When CrB4 [Pnnm] (r2SCAN structure, axes c < a < b) is calculated with LAK, the ballistic conductance per area (across the (111) plane) is 0.143 ×10¹⁵ S/m².
When gaseous ZnMe(SH) is calculated with PBE0-D3(BJ), the Zn-C distance (centre to ligand) is 1.919 Å, the Zn-S distance (centre to ligand) is 2.159 Å, the intrinsic atomic orbital charge on the central Zn is 1.18 e and the Bader charge on the central Zn is 0.84 e.